First-principles data

transition-state theory on RPBE//r²SCAN+rVV10 gives the reaction SbH* → Sb* + H* (decomposition of an adsorbed fragment; the group's H moves to a surface Ge atom that is two bonds from its site) bridging the two atoms of one dimer (Ge and Ge) on otherwise clean Ge(001)-2×1 (2.56 nm² cell) (remark: r2SCAN+rVV10 missed its lab check on barriers) a base-10 logarithm of the barrier-crossing rate constant in s⁻¹ at 300 °C of 6.1, a base-10 logarithm of the barrier-crossing rate constant in s⁻¹ at 400 °C of 7.1 and a base-10 logarithm of the barrier-crossing rate constant in s⁻¹ at 500 °C of 7.8. transition-state theory on HSE06-D3(BJ)//r²SCAN+rVV10 with a CCSD(T) cluster correction predicts that the reaction O-SiMe2Cl* + H2O → O-SiMe2(OH)* + HCl (co-reactant's ligand exchange; following O-H* + SiMe2Cl2 → O-SiMe2Cl* + HCl; the grafted Si is bonded to one O of the surface) on amorphous SiO<sub>2</sub> surface with 4.1 OH groups per square nanometer (periodic cell with a 1.45 nm² cross section) (remark: r2SCAN+rVV10 missed its lab check on barriers; one patch of a glass that a learned potential made) has a base-10 logarithm of the forward reaction rate constant (s⁻¹) from the adsorbed complex at 300 °C of 0.5 and a base-10 logarithm of the forward reaction rate constant (s⁻¹) from the adsorbed complex at 400 °C of 1.8. transition-state theory on r²SCAN+rVV10 gives the etch step (*N)3SiF + HF(g) + NH3(g) → (*N)2SiF2 + *NH + NH3(g) (HF breaking the Si-N back bond, with NH3 as the proton's relay) on β-Si<sub>3</sub>N<sub>4</sub>(10-10) slab capped with 4.5 NH<sub>2</sub>/nm² and 4.5 NH/nm² (periodic slab with a lateral area of 1.32 nm²) (remark: this method missed its lab check on barriers) a log10 k (k in s⁻¹, reaction from the adsorbed state, 25 °C) of -8.4, a log10 k (k in s⁻¹, reaction from the adsorbed state, 250 °C) of 0.3 and a log10 k (k in s⁻¹, reaction from the adsorbed state, 600 °C) of 5.0. transition-state theory on HSE06-D3(BJ)//r²SCAN+rVV10 predicts that the reaction N-H* + AlCl3 → N-AlCl2* + HCl (first ligand exchange) on NH<sub>2</sub>-functionalized Si(100)-(2×1) with one NH<sub>2</sub>/H pair on each dimer, identically oriented throughout the row (periodic cell with a 1.18 nm² cross section) (remark: r2SCAN+rVV10 missed its lab check on barriers; the products lie above the transition state; the saddle may be that of another motion) has a base-10 logarithm of the forward reaction rate constant (s⁻¹) from the adsorbed complex at 100 °C of 2.3, a base-10 logarithm of the forward reaction rate constant (s⁻¹) from the adsorbed complex at 200 °C of 4.7, a base-10 logarithm of the forward reaction rate constant (s⁻¹) from the adsorbed complex at 300 °C of 6.3 and a base-10 logarithm of the forward reaction rate constant (s⁻¹) from the adsorbed complex at 400 °C of 7.4. transition-state theory on HSE06-D3(BJ)//r²SCAN+rVV10 with a ωB97M-V cluster correction predicts that the etch step (*Ge)GeCl3 + *Si-Cl → *Ge-*Si + GeCl4(g), where the two that stay were already bonded before the step (GeCl4 leaving, with a neighbour's Cl; once the site has reacted with 2 HCl) on dimerized Si<sub>0.5</sub>Ge<sub>0.5</sub>(100)-(2×1) with all dimer atoms singly capped by chlorine (cleaving the 2.49 Å bond of the Ge initially bound to Cl (2.15, 2.15, 2.16 Å) and a second Ge (2.49 Å), 1.22 nm² slab cell) (remark: r2SCAN+rVV10 missed its lab check on barriers; includes the strain of a crowded layer; its electronic state is in doubt; one random arrangement of the alloy; the products lie above the transition state) has a log₁₀[k(25 °C)/s⁻¹] for the barrier-crossing step of -19.9, a log₁₀[k(250 °C)/s⁻¹] for the barrier-crossing step of -5.3 and a log₁₀[k(600 °C)/s⁻¹] for the barrier-crossing step of 2.5.